r²SCAN run on paraelectric lithium niobate finished: formation energy = -2.76 eV per atom [experimental value: LiNbO3 (hexagonal, R3c): formation enthalpy = -1365.2 kJ/mol, or -2.8299 eV/atom (298 K)]
r²SCAN+rVV10 run on Mg3ZnBeTe5 (P1) finished: formation energy = -0.79 eV per atom
r²SCANh run on Y8AgIn7O24 (P-1) finished: formation energy = -2.70 eV per atom
HSEsol run on RbPb26Se26F (Fm-3m) finished: formation energy = -0.66 eV per atom